Calculated properties

Task: estimate the r2SCAN+rVV10 result for a sheet of 1T-SnSe2 (space group P-3m1) (4 layers).
Answer: electron affinity 5.32 eV
When SnSe2 (P-3m1) is measured, the electron affinity is 5.18 eV (n-type).

Q: What does MS2 give for a neutral vacant Nb site in ordered Ta₀.₇₅Nb₀.₂₅C (space group P-6m2, hexagonal) (32-atom cell)?
A: The average DOS within approximately ±0.4 eV of the Fermi level is 0.299 states/eV per atom.